## strontium hafnium vanadium oxide Sr4HfV3O12 (Im-3m)
r2SCAN results
calculated energy band gap: 0.38 eV

## P12O25 (P2_1/m)
r2SCAN+rVV10 results
cell volume per atom: 12.1 Å³ per atom

## FeNi3Ge4 (R3)
r2SCAN results
modulus of rigidity: 59 GPa
tensile modulus: 154 GPa

## FeIr3 (Pm-3m)
r2SCAN results
ΔEf: -0.08 eV/atom